Computed values

crystal, system, method, shortest nonbonded distance from adsorbate F to surface Cl [Å], largest change in S-F bond length on adsorption [Å]
Si(100)-(2×1) with one Cl on each dimer atom and adsorbed SF6, "non-dissociative adsorption, θ = 0.85 nm⁻²", r2SCAN+rVV10, 3.25, 0.002